Computed values

* Al2MgRh4Zn (P4/mmm, no. 123): r²SCAN lightness in the CIE L*a*b* color space 77, a* 1, CIELAB b* 0.00, C*ab 1
* CaMg2Pd (Cmcm, no. 63): r²SCAN lightness in the CIE L*a*b* color space 88, a* -1, CIELAB b* 13, C*ab 13
* Y4CuAg2Al (R-3m): r²SCAN lightness in the CIE L*a*b* color space 72, a* 2, CIELAB b* 5, C*ab 5
* Pd3Au2Ga8 (Cmmm): r²SCAN lightness in the CIE L*a*b* color space 84, a* 1, CIELAB b* -1, C*ab 2
* AsAuPd5 (P4/mmm, no. 123): r²SCAN lightness in the CIE L*a*b* color space 79, a* 1, CIELAB b* 3, C*ab 3
* WMoCo2P4 (P-6m2): r²SCAN lightness in the CIE L*a*b* color space 73, a* 6, CIELAB b* -2, C*ab 7
* Al2In2Y3 (C2/m, no. 12): r²SCAN lightness in the CIE L*a*b* color space 75, a* 2, CIELAB b* 4, C*ab 4
* AuIn5La (P4/mmm, no. 123): r²SCAN lightness in the CIE L*a*b* color space 86, a* 3, CIELAB b* 2, C*ab 3
* AuInNiY (F-43m, no. 216): r²SCAN lightness in the CIE L*a*b* color space 81, a* -2, CIELAB b* 19, C*ab 19
* ErTc2 (P63/mmc): r²SCAN lightness in the CIE L*a*b* color space 83, a* 1, CIELAB b* 2, C*ab 2
* STe2Y3 (C2/m, no. 12): r2SCAN+rVV10 lightness in the CIE L*a*b* color space 67, a* 7, CIELAB b* 22, C*ab 23
* BiMgNi (P4/nmm, no. 129): r²SCAN lightness in the CIE L*a*b* color space 69, a* -1, CIELAB b* -6, C*ab 6
* Ga2Lu (Imma, no. 74): r²SCAN lightness in the CIE L*a*b* color space 78, a* -2, CIELAB b* -4, C*ab 5
* PdSeTe (P2_1/m, no. 11): r²SCAN lightness in the CIE L*a*b* color space 87, a* -1, CIELAB b* 1, C*ab 1
* Ga4Ir5Mg (P4/mmm, no. 123): r²SCAN lightness in the CIE L*a*b* color space 74, a* 2, CIELAB b* 2, C*ab 3
* LaPd5Sn2 (Immm, no. 71): r²SCAN lightness in the CIE L*a*b* color space 80, a* -1, CIELAB b* 8, C*ab 8
* YTi2Ni9 (P4/mmm): r²SCAN lightness in the CIE L*a*b* color space 84, a* 0.00, CIELAB b* 0.00, C*ab 0.00
* BiRhSr (P2_1/m, no. 11): r2SCAN+rVV10 lightness in the CIE L*a*b* color space 75, a* -2, CIELAB b* 8, C*ab 9
* Ge2IrPt (Pmn2_1, no. 31): r²SCAN lightness in the CIE L*a*b* color space 75, a* 2, CIELAB b* 0.00, C*ab 2
* Au2Ga3Sc3 (Cmcm, no. 63): r²SCAN lightness in the CIE L*a*b* color space 74, a* 2, CIELAB b* 2, C*ab 4
* LaPd2Zr (P4/mmm, no. 123): r²SCAN lightness in the CIE L*a*b* color space 75, a* 0.00, CIELAB b* 6, C*ab 6
* Y2RuPdAl4 (Amm2): r²SCAN lightness in the CIE L*a*b* color space 77, a* 2, CIELAB b* 4, C*ab 5
* CoFe3W2 (P6_3/mmc, no. 194): r²SCAN lightness in the CIE L*a*b* color space 81, a* 0.00, CIELAB b* 2, C*ab 2
* Ge4HfNi6 (P-6m2, no. 187): r²SCAN lightness in the CIE L*a*b* color space 76, a* 2, CIELAB b* 5, C*ab 6
* Pd4PtTa (C2/m, no. 12): r²SCAN lightness in the CIE L*a*b* color space 81, a* 0.00, CIELAB b* -2, C*ab 2
* NbGaAl2 (I-4m2): r²SCAN lightness in the CIE L*a*b* color space 77, a* 3, CIELAB b* -2, C*ab 3
* Pt4Sc (Imma, no. 74): r²SCAN lightness in the CIE L*a*b* color space 82, a* 1, CIELAB b* 2, C*ab 3
* B2Fe3Ta (P6/mmm, no. 191): r²SCAN lightness in the CIE L*a*b* color space 77, a* 0.00, CIELAB b* -1, C*ab 1
* Ni3SbZn2 (P-3m1, no. 164): r²SCAN lightness in the CIE L*a*b* color space 75, a* -4, CIELAB b* 12, C*ab 12
* Mg6Rh5Zn (Immm, no. 71): r²SCAN lightness in the CIE L*a*b* color space 84, a* -2, CIELAB b* 7, C*ab 7
* Ag6InGa8 (R-3): r²SCAN lightness in the CIE L*a*b* color space 91, a* 0.00, CIELAB b* 0.00, C*ab 0.00
* Ge3La2MgNi4 (P-4m2, no. 115): r²SCAN lightness in the CIE L*a*b* color space 76, a* -1, CIELAB b* 7, C*ab 7